Computed values

crystal & space group & case & functional & largest screened d-shell local moment in the paramagnetic phase [μB] & largest instantaneous d-electron local moment [μB] & quasiparticle mass enhancement factor m*/mb \\
\hline
TiVFeCo & F-43m & (001) biaxial strain, ε = +1.6% & PBEsol+DMFT & 0.716 & 1.970 & 1.988 \\